First-principles data

According to DFT-HSE06, an O vacancy with added 2 H near the interface of Hf0.5Zr0.5O2/SiO2 on Si(001) (depth 0.1 Å in the amorphous Hf0.5Zr0.5O2, from interface 2 (the first interface between SiO2 and Hf0.5Zr0.5O2)) (remark: one site in one model; the defect moves or rebonds away from this site; includes a wider rearrangement of the stack; a lower state of another sort isn't counted; a lower structure may be missing; not checked against measurements) has a binding energy (positive if bound) relative to 2 separate atoms of interstitial H 4.8 Å into the amorphous Hf0.5Zr0.5O2 (Fermi level at the VBM of Si) of 0.40 eV and a binding energy (positive if bound) relative to 2 separate atoms of interstitial H 4.8 Å into the amorphous Hf0.5Zr0.5O2 (Fermi level at mid-gap of Si) of 1.06 eV.